{"formula": "gaseous LaCp3(NCMe)", "case": "NCMe: acetonitrile", "xc": "PBE0-D3(BJ)", "d_min(La-C), central atom to ligand [angstrom]": 2.822, "longest La-C bond length, centre to ligand [angstrom]": 2.851, "r(La-N) between the central atom and the ligand [angstrom]": 2.675, "intrinsic atomic orbital charge on the central La [e]": 1.07, "q_Bader(La), central atom [e]": 1.90}